Computed values

Formula & System & Functional & Remark & Result \\
\hline
a free-standing (101) film of 6 cation layers cut from tetragonal (P42/nmc) ZrO2 & indexed on a 3.6 × 3.6 × 5.2 Å cell, 1×2 cell, bare, doped with 2 Y for Zr and 1 O vacancy per 91 Å² cell, dopants in the outermost cation layer & one-shot HSE06 on r²SCAN+rVV10 orbitals and geometries & not checked against measurements & energy to dissolve bixbyite Y₂O₃ in the host and precipitate monoclinic ZrO₂ -0.861 eV per Y \\
vacuum-separated Hf₀.₅Zr₀.₅O₂ (1̄11) slab containing 6 cation layers and constructed from the monoclinic structure (space group P21/c) & Hf and Zr in alternate planes, bare, doped with 2 Y for Hf and 1 O vacancy per 44 Å² cell, dopants in the middle layers & r²SCAN on r²SCAN+rVV10 geometries & not checked against measurements & energy to dissolve bixbyite Y₂O₃ in the host and precipitate monoclinic HfO₂ 0.757 eV per Y; size of the change in the vacuum-level discontinuity caused by doping 0.43 eV \\